First-principles data

Crystal	Space group	Theory	Wavenumber of the lowest-lying optical phonon at the Brillouin zone centre (negative if imaginary) [cm⁻¹]
Hf11Mo	No. 71	DFT (PBEsol)	30.14
CsLiCdF6	No. 163	PET-MAD-S 1.6 (machine-learned potential)	35.17